Compound	System	Functional	Remark	Result
oxidation of the Si-Si bond in the silicon cluster model Si(SiH3)(OH)2-SiH3 by H2O2 in aqueous solution	1 further explicit water, etchant at 1 mol/L, an alternative to the lowest path found, one-step oxidation	ωB97M-V/C-PCM//B3LYP-D4	this method missed its lab check	overall free-energy barrier ΔG‡ (25 °C, largest climb from the reactants or any earlier minimum) 122.4 kJ mol⁻¹
the aqueous cleavage of the Si-O bond of SiF3-OSi(OH)3 (a cluster model of SiO2) by H3PO4	4 further explicit waters, etchant at 1 mol/L, associative path	ωB97M-V/SMD//B3LYP-D4	this method missed its lab check; the vibrations don't confirm a saddle	overall free-energy barrier ΔG‡ (25 °C, largest climb from the reactants or any earlier minimum) 40.8 kJ mol⁻¹; log10 of the Eyring rate constant per bond (s⁻¹) at 25 °C and 1 M etchant 5.6; common logarithm of the per-bond second-order rate constant k2 in L mol⁻¹ s⁻¹ (Eyring theory, 25 °C, infinite dilution) 5.6
aqueous Al(OH)2(H2O)-PH2 + HBr reaction (Al–P cleavage, AlP cluster model)	3 further explicit waters, etchant at 1 mol/L, its parts already together, a path on which the metal first binds the new group	PBE0-D3(BJ)/SMD//B3LYP-D4	this method missed its lab check; the metal has fewer neighbors than in many solids, so may react far more easily than its film; the metal may hold too few waters; ωB97M-V's barriers on metals are below measured ones	overall free-energy barrier ΔG‡ (25 °C, largest climb from the reactants or any earlier minimum) 35.2 kJ mol⁻¹; log10 of the Eyring rate constant per bond (s⁻¹) at 25 °C and 1 M preassociated etchant 6.6
neutral aqueous hydrolysis of GeH2F–SiH3 (a cluster mimicking SiGe) at the Ge–Si bond	3 further explicit waters, in pure water, direct path with no adduct	PBE0-D3(BJ)/SMD//B3LYP-D4	this method missed its lab check; ωB97M-V's barriers for Ge and SiGe are far above those from measured etch rates	overall free-energy barrier ΔG‡ (25 °C, largest climb from the reactants or any earlier minimum) 156.6 kJ mol⁻¹; log10 of the Eyring rate constant per bond (s⁻¹) in pure water at 25 °C -14.6
aqueous cleavage of the Si-O bond of Si(OH)3-OAs(OH)2 (a cluster model of arsenic-doped oxide) by HF2⁻ with NH4⁺	3 further explicit waters, etchant at 1 mol/L, its parts already together, associative path	LC-ωPBE-D3(BJ)/SMD//B3LYP-D4	this method missed its lab check	overall free-energy barrier ΔG‡ (25 °C, largest climb from the reactants or any earlier minimum) 45.5 kJ mol⁻¹; log10 of the Eyring rate constant per bond (s⁻¹) at 25 °C and 1 M preassociated etchant 4.8
aqueous SiF3-CH2CH2SiH3 + F⁻ reaction (Si-C cleavage, SiC or SiCO cluster model)	3 further explicit waters, etchant at 1 mol/L, associative path	ωB97M-V/SMD//B3LYP-D4	this method missed its lab check	Δ‡G at 25 °C (greatest increase from the reactants or any preceding local minimum, counting those off the path) 123.7 kJ mol⁻¹; log10 of the Eyring rate constant per bond (s⁻¹) at 25 °C and 1 M etchant -8.9; common logarithm of the per-bond second-order rate constant k2 in L mol⁻¹ s⁻¹ (Eyring theory, 25 °C, infinite dilution) -8.2
aqueous cleavage of the Si-O bond of Si(OH)3-OC2H5 (a cluster model of deposited SiO2) by water (helped by H3PO4)	3 further explicit waters, etchant at 1 mol/L, an alternative to the lowest path found, associative path	ωB97M-V/C-PCM//B3LYP-D4	this method missed its lab check	overall free-energy barrier ΔG‡ (25 °C, largest climb from the reactants or any earlier minimum) 88.0 kJ mol⁻¹
SiON wet-etch step in which H3PO4 cleaves the Si-O bond of the model cluster Si(OSiH3)2(NH2)-OSiH3 in water	3 further explicit waters, etchant at 1 mol/L, associative path	PBE0-D3(BJ)/SMD//B3LYP-D4	this method missed its lab check; probably overstates the barrier, as another protonated group would leave first; rough, as its top isn't a saddle	overall free-energy barrier ΔG‡ (25 °C, largest climb from the reactants or any earlier minimum) 46.8 kJ mol⁻¹; log10 of the Eyring rate constant per bond (s⁻¹) at 25 °C and 1 M etchant 4.6
neutral aqueous hydrolysis of Si(OH)3–Ge(SiH3)3 (a cluster mimicking SiGe) at the Si–Ge bond	3 further explicit waters, in pure water, associative path	PBE0-D3(BJ)/SMD//B3LYP-D4	this method missed its lab check; ωB97M-V's barriers for Ge and SiGe are far above those from measured etch rates	overall free-energy barrier ΔG‡ (25 °C, largest climb from the reactants or any earlier minimum) 60.6 kJ mol⁻¹; log10 of the Eyring rate constant per bond (s⁻¹) in pure water at 25 °C 2.2
hydrolysis of the Si-Si bond in Si(OH)3-SiH2F (a cluster model of silicon) in aqueous solution	3 further explicit waters, in pure water, associative path	LC-ωPBE-D3(BJ)/SMD//B3LYP-D4	this method missed its lab check	overall free-energy barrier ΔG‡ (25 °C, largest climb from the reactants or any earlier minimum) 112.8 kJ mol⁻¹; log10 of the Eyring rate constant per bond (s⁻¹) in pure water at 25 °C -7.0
wet-chemical step in which aqueous OH⁻ breaks the Si-Br bond on post-halogen-etch silicon (modeled as the cluster Si(SiH3)3-Br)	6 further explicit waters, etchant at 1 mol/L, direct path with no adduct	ωB97M-V/C-PCM//B3LYP-D4	this method missed its lab check; rough, as its top isn't a saddle	overall free-energy barrier ΔG‡ (25 °C, largest climb from the reactants or any earlier minimum) 32.4 kJ mol⁻¹; log10 of the Eyring rate constant per bond (s⁻¹) at 25 °C and 1 M etchant 7.1
the aqueous oxidation of the Si-Si bond of SiF3-SiH2OH (a cluster model of silicon) by H2O2	3 further explicit waters, etchant at 1 mol/L, multistep oxidation	ωB97M-V/C-PCM//B3LYP-D4	this method missed its lab check	overall free-energy barrier ΔG‡ (25 °C, largest climb from the reactants or any earlier minimum) 55.3 kJ mol⁻¹; log10 of the Eyring rate constant per bond (s⁻¹) at 25 °C and 1 M etchant 3.1
HF-mediated Si–N bond cleavage in the Si(NH2)2(OH)-NHSiH3 cluster model of SiN_x in water	4 further explicit waters, etchant at 1 mol/L, associative path	ωB97M-V/C-PCM//B3LYP-D4	this method missed its lab check; probably overstates the barrier, as another protonated group would leave first; ωB97M-V's Si-N barriers are far below those from measured etch rates	overall free-energy barrier ΔG‡ (25 °C, largest climb from the reactants or any earlier minimum) 58.1 kJ mol⁻¹; log10 of the Eyring rate constant per bond (s⁻¹) at 25 °C and 1 M etchant 2.6
the aqueous cleavage of the Si-O bond of Si(OSiH3)F2-OSiH3 (a cluster model of SiO2) by F⁻	2 further explicit waters, etchant at 1 mol/L, a second alternative to the lowest path found, associative path	r²SCAN-D4/SMD//B3LYP-D4	this method missed its lab check; rough, as a constrained structure stands in for a saddle	overall free-energy barrier ΔG‡ (25 °C, largest climb from the reactants or any earlier minimum) 51.4 kJ mol⁻¹
the aqueous cleavage of the Si-Si bond of SiF3-Si(SiH3)2GeH3 (a cluster model of SiGe) by OH⁻	3 further explicit waters, etchant at 1 mol/L, associative path	r²SCAN-D4/SMD//B3LYP-D4	this method missed its lab check	overall free-energy barrier ΔG‡ (25 °C, largest climb from the reactants or any earlier minimum) 49.1 kJ mol⁻¹; log10 of the Eyring rate constant per bond (s⁻¹) at 25 °C and 1 M etchant 4.2
aqueous Si(GeH3)(OH)F-GeH3 + HF reaction (Si–Ge cleavage, SiGe cluster model)	3 further explicit waters, etchant at 1 mol/L, associative path	ωB97M-V/C-PCM//B3LYP-D4	this method missed its lab check; ωB97M-V's barriers for Ge and SiGe are far above those from measured etch rates	overall free-energy barrier ΔG‡ (25 °C, largest climb from the reactants or any earlier minimum) 64.5 kJ mol⁻¹; log10 of the Eyring rate constant per bond (s⁻¹) at 25 °C and 1 M etchant 1.5
wet-chemical oxidation of silicon by an aqueous HCl/H2O2 mixture as modeled at the Si-Si bond of the SiHF2-SiH3 cluster	3 further explicit waters, etchant at 1 mol/L, its parts already together, an alternative to the lowest path found, one-step oxidation	DLPNO-CCSD(T)/CBS//B3LYP-D4 plus ωB97M-V/SMD solvation	this method missed its lab check	overall free-energy barrier ΔG‡ (25 °C, largest climb from the reactants or any earlier minimum) 82.2 kJ mol⁻¹
the aqueous cleavage of the Si-O bond of Si(OH)3-OH by water (helped by NH4⁺)	3 further explicit waters, etchant at 1 mol/L, an alternative to the lowest path found, associative path	r²SCAN-D4/SMD//B3LYP-D4	this method missed its lab check	overall free-energy barrier ΔG‡ (25 °C, largest climb from the reactants or any earlier minimum) 75.7 kJ mol⁻¹
Ge-Ge bond-breaking attack of OH⁻(aq) on the Ge(OH)2F-GeH3 cluster model of germanium	3 further explicit waters, etchant at 1 mol/L, associative path	LC-ωPBE-D3(BJ)/SMD//B3LYP-D4	this method missed its lab check; ωB97M-V's barriers for Ge and SiGe are far above those from measured etch rates	overall free-energy barrier ΔG‡ (25 °C, largest climb from the reactants or any earlier minimum) 102.0 kJ mol⁻¹; log10 of the Eyring rate constant per bond (s⁻¹) at 25 °C and 1 M etchant -5.1
wet-chemical oxidation of silicon by an aqueous HF/H2O2 mixture as modeled at the Si-Si bond of the SiH(SiH3)(OH)-SiH3 cluster	3 further explicit waters, etchant at 1 mol/L, its parts already together, an alternative to the lowest path found, multistep oxidation	r²SCAN-D4/SMD//B3LYP-D4	this method missed its lab check	overall free-energy barrier ΔG‡ (25 °C, largest climb from the reactants or any earlier minimum) 58.1 kJ mol⁻¹
Si–Si bond cleavage in SiHF2-SiH3 (a cluster model of silicon) via acid hydrolysis with aqueous H3O⁺	3 further explicit waters, etchant at 1 mol/L, an alternative to the lowest path found, direct path with no adduct	PBE0-D3(BJ)/SMD//B3LYP-D4	this method missed its lab check; probably too high, as the hydronium must stay beside the bond	overall free-energy barrier ΔG‡ (25 °C, largest climb from the reactants or any earlier minimum) 151.9 kJ mol⁻¹
Si–O bond cleavage in water of the SiON model cluster Si(NH2)2(OH)–OSiH3 by F⁻ accompanied by NH4⁺	3 further explicit waters, etchant at 1 mol/L, its parts already together, associative path	LC-ωPBE-D3(BJ)/SMD//B3LYP-D4	this method missed its lab check; probably overstates the barrier, as another protonated group would leave first	Δ‡G at 25 °C (greatest increase from the reactants or any preceding local minimum, counting those off the path) 69.7 kJ mol⁻¹; log10 of the Eyring rate constant per bond (s⁻¹) at 25 °C and 1 M preassociated etchant 0.6
neutral aqueous hydrolysis of Si(OSiH3)2(OH)–OH (a cluster mimicking SiO2) at the Si–O bond	3 further explicit waters, in pure water, an alternative to the lowest path found, associative path	LC-ωPBE-D3(BJ)/SMD//B3LYP-D4	this method missed its lab check	overall free-energy barrier ΔG‡ (25 °C, largest climb from the reactants or any earlier minimum) 89.4 kJ mol⁻¹
oxidation of the Ge–Si bond in the SiGe cluster model GeF3-SiH3 by HO2⁻ in water	3 further explicit waters, etchant at 1 mol/L, an alternative to the lowest path found, multistep oxidation	ωB97M-V/C-PCM//B3LYP-D4	this method missed its lab check; rough, as a constrained structure stands in for a saddle; ωB97M-V's barriers for Ge and SiGe are far above those from measured etch rates	overall free-energy barrier ΔG‡ (25 °C, largest climb from the reactants or any earlier minimum) 158.6 kJ mol⁻¹
Si(C6H5)(OH)2-OSiH3 + HF + H3O⁺ Si-O bond-cleavage step in water, on a cluster model of a low-κ film or silane monolayer	3 further explicit waters, etchant at 1 mol/L, its parts already together, associative path	LC-ωPBE-D3(BJ)/SMD//B3LYP-D4	this method missed its lab check	overall free-energy barrier ΔG‡ (25 °C, largest climb from the reactants or any earlier minimum) 54.6 kJ mol⁻¹; log10 of the Eyring rate constant per bond (s⁻¹) at 25 °C and 1 M preassociated etchant 3.2
breaking of the Si–O bond by aqueous H3PO4 plus H3O⁺ in a Si(NH2)3-OSiH3 cluster representing silicon oxynitride	3 further explicit waters, etchant at 1 mol/L, its parts already together, associative path	ωB97M-V/SMD//B3LYP-D4	this method missed its lab check; probably overstates the barrier, as another protonated group would leave first	overall free-energy barrier ΔG‡ (25 °C, largest climb from the reactants or any earlier minimum) 76.7 kJ mol⁻¹; log10 of the Eyring rate constant per bond (s⁻¹) at 25 °C and 1 M preassociated etchant -0.6
aqueous Ge(OH)-OGeOH + HCl reaction (Ge–O cleavage, GeO cluster model)	3 further explicit waters, etchant at 1 mol/L, its parts already together, a second alternative to the lowest path found, associative path	LC-ωPBE-D3(BJ)/SMD//B3LYP-D4	this method missed its lab check; rough, as a constrained structure stands in for a saddle	overall free-energy barrier ΔG‡ (25 °C, largest climb from the reactants or any earlier minimum) 36.2 kJ mol⁻¹
aqueous-phase hydrolysis of the Ti-O linkage by H3O⁺ in the Ti(OH)3-OTi(OH)3 cluster representing TiO2	1 further explicit water, etchant at 1 mol/L, hydrolysis	ωB97M-V/SMD//B3LYP-D4	this method missed its lab check; the metal has fewer neighbors than in many solids, so may react far more easily than its film; the metal may hold too few waters; with so few waters the barrier may be far off; ωB97M-V's barriers on metals are below measured ones; forms with a further bridge, which can be much lower, were left out	overall free-energy barrier ΔG‡ (25 °C, largest climb from the reactants or any earlier minimum) 51.7 kJ mol⁻¹; log10 of the Eyring rate constant per bond (s⁻¹) at 25 °C and 1 M etchant 3.7
cleavage of the Si–C bond in Si(CH3)(OH)2-CH3, a molecular model of low-k organosilicate glass, by the HF2⁻ ion in water	3 further explicit waters, etchant at 1 mol/L, associative path	LC-ωPBE-D3(BJ)/SMD//B3LYP-D4	this method missed its lab check	overall free-energy barrier ΔG‡ (25 °C, largest climb from the reactants or any earlier minimum) 166.8 kJ mol⁻¹; log10 of the Eyring rate constant per bond (s⁻¹) at 25 °C and 1 M etchant -16.4
aqueous-phase oxidation of GeH2(OH)-SiH3 (a model cluster for SiGe) with H2SO5 at the Ge-Si bond	3 further explicit waters, etchant at 1 mol/L, its parts already together, multistep oxidation	PBE0-D3(BJ)/SMD//B3LYP-D4	this method missed its lab check; ωB97M-V's barriers for Ge and SiGe are far above those from measured etch rates	overall free-energy barrier ΔG‡ (25 °C, largest climb from the reactants or any earlier minimum) 77.0 kJ mol⁻¹; log10 of the Eyring rate constant per bond (s⁻¹) at 25 °C and 1 M preassociated etchant -0.7
neutral aqueous hydrolysis of Ge(SiH3)(OH)2–SiH3 (a cluster mimicking SiGe) at the Ge–Si bond	2 further explicit waters, in pure water, a second alternative to the lowest path found, direct path with no adduct	ωB97M-V/C-PCM//B3LYP-D4	this method missed its lab check; ωB97M-V's barriers for Ge and SiGe are far above those from measured etch rates	overall free-energy barrier ΔG‡ (25 °C, largest climb from the reactants or any earlier minimum) 166.2 kJ mol⁻¹
HF-mediated Si–N bond cleavage in the Si(NH2)3-NH2 cluster model of SiN_x in water	2 further explicit waters, etchant at 1 mol/L, associative path	ωB97M-V/C-PCM//B3LYP-D4	this method missed its lab check; ωB97M-V's Si-N barriers are far below those from measured etch rates	overall free-energy barrier ΔG‡ (25 °C, largest climb from the reactants or any earlier minimum) 18.3 kJ mol⁻¹; log10 of the Eyring rate constant per bond (s⁻¹) at 25 °C and 1 M etchant 9.6